At the r2SCAN+D3(BJ) level, InSbSe3 (R3m) shows a volume of 26.3 Å³ per atom.